First-principles data

Crystal; Space group; System; Theory; Remark; Result
aluminium fluoride; #221; F monovacancy; HSE06; The perfect crystal gains by a distortion that a defect or a carrier set off in another calculation, so it is probably unstable at 0 K, and these numbers are for the undistorted form; "ε(0/+1) − Ev 7.07 eV; Ec − ε(0/+1) 3.04 eV; ε(-1/0) − Ev 7.56 eV; Ec − ε(-1/0) 2.56 eV"
tetragonal silver indium sulfide; -; Fe on the In site; DD-RSH-CAM; -; "ε(-1/0) − Ev 1.29 eV; Ec − ε(-1/0) 0.77 eV"
Re5Ce12C15; #189; (0001) slab, outermost layer Ce6Re3C9, subsurface Ce6Re2C6; r²SCAN; -; workfunction 2.98 eV
SnAgLa3S7; #173; (11-20) slab, outermost layer La, subsurface S, from the bulk band edges; r²SCAN; -; electron affinity (EA) 2.12 eV